{"compound": "K3LiCu2F9", "space_group": "P-3m1, No. 164", "method": "r2SCAN meta-GGA", "average electron effective mass [mₑ]": 15.00}
{"compound": "RbLi6(BO3)2F", "space_group": "Pnma, No. 62", "method": "r2SCAN meta-GGA", "single-crystal elastic constant C11 [GPa]": 126, "single-crystal elastic constant C12 [GPa]": 20.1, "single-crystal elastic constant C13 [GPa]": 44.3, "single-crystal elastic constant C22 [GPa]": 81.7, "single-crystal elastic constant C23 [GPa]": 27.1, "single-crystal elastic constant C33 [GPa]": 127}
{"compound": "InSn2", "space_group": "C2/m, No. 12", "method": "r2SCAN meta-GGA", "DOS at EF with SOC [per eV per atom]": 0.50}
{"compound": "SrCm2O4", "space_group": "Cmcm", "method": "r2SCAN meta-GGA", "Cm 6d orbital occupancy per atom": 1.2, "occupied Cm 6d band center relative to the VBM [eV]": -2.97, "Cm 5f orbital occupancy per atom": 7.1, "occupied Cm 5f band center relative to the VBM [eV]": -1.05, "O 2p orbital occupancy per atom": 4.9, "centroid of the occupied O 2p PDOS (E_VBM = 0) [eV]": -2.52}